DFT results

InBr3 (indium bromide) in R-3, rhombohedral, vacancy on the In sublattice (V_In), at the defect's most favorable μ limit / r2SCAN+rVV10 with HSE06 band edges / defect formation energy with EF halfway between the VBM and CBM: 4.76 eV
ordered Ga0.5Al0.5N in I-42d, tetragonal, N-on-Al antisite defect (N_Al), at the defect's most favorable μ limit / r2SCAN with HSE06 band edges / defect formation energy with EF halfway between the VBM and CBM: 9.01 eV
InS (indium sulfide) in Pnnm, orthorhombic, P substituting for S (P_S), at the defect's most favorable μ limit / r2SCAN with HSE06 band edges (remark: further charges may be stable) / defect formation energy with EF halfway between the VBM and CBM: 1.15 eV
Y2C3O9 in I213, cubic, H at an interstitial site (H_i), at the defect's most favorable μ limit / r2SCAN with HSE06 band edges / defect formation energy with EF halfway between the VBM and CBM: 1.71 eV
Sc3GaO6 (scandium gallium oxide) in R-3, rhombohedral, Sc-on-Ga antisite defect (Sc_Ga), Wyckoff position 3b at (0, 0, 0.5), most favourable chemical potential limit for the defect / r2SCAN with HSE06 band edges (remark: further charges may be stable) / defect formation energy with EF halfway between the VBM and CBM: 0.04 eV
LaCN2Cl in P21/m, monoclinic, Cl interstitial (Cl_i), atomic chemical potentials pinned by the products of host decomposition / r2SCAN with HSE06 band edges (remark: further charges may be stable) / defect formation energy with EF halfway between the VBM and CBM: 4.87 eV
half-Heusler BiPdDy, C substituting for Bi (C_Bi), at the defect's most favorable μ limit / r2SCAN with HSE06 band edges / defect formation energy with EF halfway between the VBM and CBM: 4.32 eV
Y2C3N6 in R-3c, rhombohedral, Y interstitial (Y_i), atomic chemical potentials pinned by the products of host decomposition / r2SCAN with HSE06 band edges / defect formation energy with EF halfway between the VBM and CBM: 1.45 eV
Sr3Ga2P4 (strontium gallium phosphide) in C2/c, monoclinic, Li substituting for Sr (Li_Sr), Wyckoff 4e, fractional coordinates (0, 0.1, 0.25), defect formation energy minimized over allowed chemical potentials / r2SCAN with HSE06 band edges / defect formation energy with EF halfway between the VBM and CBM: 0.50 eV
ordered Mg0.75Cd0.25Te in P-43m, cubic, Cd-on-Mg antisite defect (Cd_Mg), at the defect's most favorable μ limit / r2SCAN+rVV10 with HSE06 band edges / defect formation energy with EF halfway between the VBM and CBM: 0.01 eV
CsKZrS3 in C2/c, Nb on Zr's site, in the growth that favours it most / r2SCAN+rVV10 with HSE06 band edges / defect formation energy with EF halfway between the VBM and CBM: 0.48 eV
CaAl4S7 (calcium aluminum sulfide) in Pmn21, orthorhombic, vacancy on the S sublattice (V_S), Wyckoff position 4b at (0.12, 0.31, 0.31), most favourable chemical potential limit for the defect / r2SCAN with HSE06 band edges (remark: further charges may be stable) / defect formation energy with EF halfway between the VBM and CBM: 1.16 eV